When a (111) film of intermetallic TiRh₃ (thickness ≈ 13 Å, Ir substituted for the outermost Rh) is calculated with DFT-HSE06, the calculated band gap Eg is 0.00 eV.